| Compound | Space group | System | Method | Remark | Result |
|---|---|---|---|---|---|
| MoNiO₃ | P2₁/m | - | r2SCAN+U | - | energy of formation -1.61 eV per atom |
| WRuSi | Pnma | (112) surface | r²SCAN | - | surface energy 2.26 J/m² |
| Pt₃ZnO₄ | Cmmm | - | r²SCAN | - | density 11.73 g/cm³; energy above competing phases 103 meV/atom; cohesive energy 4.43 eV/atom |
| CoGeS₄ | P1 | - | r2SCAN+rVV10 | the magnetic order is undecided | largest atomic moment 2.04 μB; magnetisation 0.05 T; size of the spin polarisation at Fermi level 99 %; lead of parallel spins over the best other order -2 meV per magnetic atom |